Task: estimate the PET-MAD-S 1.6 (machine-learned potential) result for FrCs2ScF6 in I4/m.
Answer: volume 22.8 Å³ per atom

Task: estimate the BEEF-vdW result for Ge₂Y₂S₅ in P3̄m1.
Answer: elastic constant C13 12.68 GPa, elastic constant C33 36.91 GPa, elastic constant C44 5.59 GPa and Poisson's ratio (Hill average) 0.291